Computed values

amorphous SiO₂ surface with an OH density of 4.1 nm⁻², methylsilane adsorbed, lateral cell area: 1.45 nm² / r2SCAN+rVV10 (remark: one patch of a glass that a learned potential made; the slab has a lower form) / change in the cell's dipole moment on adsorption (positive if its positive end points outward): -0.04 e Å / zero-point correction to the adsorption energy: 0.02 eV / harmonic entropy of adsorption (250 °C, 1 bar): -128 J/(mol K)
Ti(NH)Cl₄* → Ti(HCl)NCl₃* on N/Ti-terminated TiN(100) / harmonic transition-state theory on optB88-vdW//rev-vdW-DF2 (remark: the same calculation in rev-vdW-DF2 missed its lab check on barriers; no saddle was found on the path) / log10 of the forward rate constant in s⁻¹ (200 °C): -0.5 / log10 of the forward rate constant in s⁻¹ (300 °C): 2.1 / log10 of the forward rate constant in s⁻¹ (400 °C): 4.0
amorphous Ga-Zn oxide (Ga:Zn = 1:5), O atom (bonded to 1 Ga and 3 Zn; 2.83 Å from the defect) at an O vacancy holding one H (charge +1; as H on metal; the missing O was bonded to 2 Ga and 1 Zn; nearest metals Ga at 1.7 Å, Zn at 1.8 Å, Ga at 3.0 Å, Zn at 3.5 Å and Zn at 3.5 Å) / r²SCAN (remark: not checked against measurements; a learned potential made the glass; includes a lasting rearrangement of the glass; without the cell's charged background, about 0.2 eV higher per unit of positive charge; with the core hole its sign may differ) / initial-state O 1s binding-energy shift (relative to its element's mean in the defect-free film): -0.19 eV / initial-state O 1s binding-energy shift (relative to the same atom without the defect): -0.23 eV
a-InGaZnO₄ (low density, 5.24 g/cc), O atom (bonded to 4 Zn at 1.88 to 2.06 Å), undefected host, quenched structure no. 5 / LAK on r2SCAN geometries (remark: such values missed their lab check; a learned potential made the glass) / quadrupole coupling C_Q of ¹⁷O: 1.22 MHz
Si(100)-2×1 fully covered by H–Si–Si–OH dimers with the same orientation along the row, inhibitor layer of (dimethylamino)trimethylsilane (bound by SiMe3(NMe2) + H* → SiC3H9* + C2H7N), lateral cell area: 1.18 nm² / HSE06-D3(BJ)//r2SCAN+rVV10 (remark: r2SCAN+rVV10 missed its lab check on layers' densities and losses) / reaction energy per added molecule (from 0 to 0.8 per nm²): -1.03 eV / reaction energy per added molecule (from 0.8 to 1.7 per nm²): -1.10 eV / reaction energy per added molecule (from 1.7 to 2.5 per nm²): -0.87 eV / reaction energy per added molecule (from 2.5 to 3.4 per nm²): -0.97 eV
ScAl₇N₈ (Cm), Mg_{Sc} center, ordered alloy / DD-RSH-CAM (remark: a lower state may be missing; a further charge may be stable; this method missed its lab check) / highest stable charge: 1 e / lowest stable charge: -1 e
vdW stack of 4 WSe₂ monolayers in AbA/BcB/AbA/BaB registry, atomic planes listed from the bottom, A/B/C for anions and a/b/c for cations / rev-vdW-DF2 (remark: not checked against measurements) / lattice constant (fixed at the lone layer's): 3.299 Å / interlayer binding energy (per interface): 22.66 meV/Å² / electrostatic potential step (vacuum above minus below): 0.0 mV / out-of-plane 2D polarization (positive upward): 0.000 pC/m
interstitial Ni in a-SiCN:H with 39 at.% H, EF = Eg/2 above the VBM / r²SCAN (remark: not checked against measurements; the glass is a bond-switching model) / most stable charge state: 0.00 e
amorphous phase of In-Ga-Zn-O with 4:2:3 cation stoichiometry, Ga atom (with a share of the trapped electrons; neighbours O at 1.85, 1.85 and 1.87 Å; nearest metal In at 2.57 Å; 2.69 Å from the defect) at interstitial H (charge -1; as a hydroxyl; nearest metals Zn at 2.4 Å, Zn at 2.6 Å, Ga at 2.7 Å, In at 2.8 Å and In at 2.8 Å) / LAK on r2SCAN geometries (remark: such values missed their lab check; a learned potential made the glass; metals trap two of the electrons, and in HSE06 such forms are almost never as stable as charge +1; the sign means little, as η is near 1) / quadrupole coupling C_Q of ⁷¹Ga: 7.9 MHz / field-gradient asymmetry η: 0.93
CaTiO₃ (perovskite, 8 f.u. cell, 1 Ta in place of Ti, 1 N in place of O), lowest-energy config. found, stress = 0, SG P1, pseudocubic a ≤ b ≤ c / PBEsol on r2SCAN+rVV10 geometries (remark: this method missed its lab check) / optical permittivity along a: 6.16 / optical permittivity along b: 6.21 / optical permittivity along c: 6.60
amorphous Al₂O₃ surface with an OH density of 7.2 nm⁻², HCOOH adsorbed, lateral cell area: 1.11 nm² / rev-vdW-DF2//r2SCAN+rVV10 (remark: not checked against measurements; includes a surface proton's move; one patch of a glass that a learned potential made; the slab has a lower form) / molecular adsorption energy (negative if bound): -1.15 eV
reaction Ta(CH3C(CH2)(CH3)N)* → Ta* + CH3C(CH2)(CH3)N* on N-terminated ε-TaN(10-11) / r2SCAN+rVV10//rev-vdW-DF2 (remark: this method puts whole depositions too far uphill) / reaction energy (each species adsorbed separately): 0.86 eV
polar o-ZrO₂ with 6.25% of the cations replaced by Ti, film orientation (111), 0% biaxial strain, Zr₃₀Ti₂O₆₄ simulation cell, one quasi-random structure / r²SCAN (remark: not checked against measurements) / mean static permittivity (at fixed strain): 28.3 / static permittivity normal to the film (at fixed strain): 28.3 / mean optical permittivity: 5.13 / static permittivity along the long axis a (at fixed strain): 23.1 / static permittivity along b (at fixed strain): 30.5 / static permittivity along the polar axis c (at fixed strain): 31.4
atomic Ni adsorbed on Al/Ni-terminated NiAl(110) precovered with 5.3 Al(CH3) per nm², simulation cell of 0.94 nm² in the surface plane / rev-vdW-DF2 (remark: this method missed its lab check on clean surfaces) / formation energy (against Ni(s)): -0.51 eV / change in adsorption energy from the clean surface (positive if weaker): -1.48 eV
2H-MoSe₂, C_{Mo} center / DD-RSH-CAM (remark: a charge may not be stable) / lowest stable charge: -2 e
gaseous Ta(NMe2)5, name: pentakis(dimethylamido)tantalum (PDMAT) / ωB97M-V without VV10//ωB97X-D3(BJ) / dipole moment: 0.71 D
Si₄₄N₆₂H₂₆ supercell representing amorphous SiN:H with 20 at% H, one H2 molecule, at one cell's bottleneck, in a ring of 6 Si and 6 N atoms, centred 1.72 Å from the nearest atom of the undisturbed glass, closest contact H to H 1.76 Å, at the transition state / r2SCAN+rVV10 (remark: the glass is a bond-switching model) / harmonic wavenumber of the guest with the glass held still (highest mode): 4540 cm-1 / harmonic wavenumber of the guest with the glass held still (2nd highest mode): 1040 cm-1 / harmonic wavenumber of the guest with the glass held still (3rd highest mode): 750 cm-1 / harmonic wavenumber of the guest with the glass held still (4th highest mode): 490 cm-1 / harmonic wavenumber of the guest with the glass held still (5th highest mode): 410 cm-1
gaseous TaCl3, name: tantalum trichloride / PBE0-D3(BJ)//ωB97X-D3(BJ) (remark: a ground state's spin is unsure) / electronic energy of the triplet relative to the singlet: -0.03 eV
gas-phase reaction Te(CF3)Cl → TeCl + CF3 / PBE0-D3(BJ) (remark: spin-orbit coupling is treated only roughly) / bond dissociation enthalpy at 298 K: 190.6 kJ/mol / reaction entropy at 298 K and 1 bar: 157 J/(mol K)
GaAs (F-43m), ordered alloy with C on 1 of 8 Ga sites, neutral Ga7CAs8 cell of symmetry F-43m, in tension along [111], other stresses relaxed / PBEsol / true tensile stress (at 22.5% tensile strain): 9.84 GPa / true tensile stress (at 25% tensile strain): 8.26 GPa
V2AlC (P63/mmc), H trapped at a vacancy of V / RPBE on rescaled r2SCAN geometries (remark: not checked against measurements) / log10 of the vacancies per host atom needed to trap half of the H (100 °C): -9.3 / log10 of the vacancies per host atom needed to trap half of the H (400 °C): -5.4 / log10 of the vacancies per host atom needed to trap half of the H (800 °C): -3.6
4H-SiC (P63mc), Fe on Si's site, 4H polytype, charge +1, spin 3/2, on the hexagonal site of Si, about C3v symmetry, nucleus: Si with 4 C at 1.88 to 1.89 Å, 3.08 Å from the atom with the most spin, mean of 3 alike / r2SCAN on HSE06 geometries (remark: the ground state is unsure; the isotropic part lacks core polarization) / isotropic ²⁹Si hyperfine coupling a: -1.73 MHz / axial ²⁹Si hyperfine coupling b (A∥ = a + 2b): -0.83 MHz
amorphous InGaO_x (In/Ga = 3/1), O atom (neighbours Ga at 1.86 Å (which has 4 O), In at 2.16 Å (5 O), In at 2.26 Å (6 O); 2.71 Å from the defect) at an O vacancy holding one H (charge -1; as H on metal; the missing O was bonded to 2 In and 2 Ga; nearest metals Ga at 2.0 Å, In at 2.2 Å, In at 2.4 Å, Ga at 2.5 Å and Ga at 3.3 Å) / LAK on r2SCAN geometries (remark: such values missed their lab check; a learned potential made the glass; it may ionize in a larger cell; metals trap two of the electrons, and in HSE06 such forms are almost never as stable as charge +1; includes a lasting rearrangement of the glass) / quadrupole coupling C_Q of ¹⁷O: 3.67 MHz / field-gradient asymmetry η: 0.16
Σ3 (111)[1-10] symmetric tilt grain boundary in rock-salt ZrN / RPBE (remark: not checked against measurements; sensitive to the k-points) / grain boundary energy: 0.104 J/m²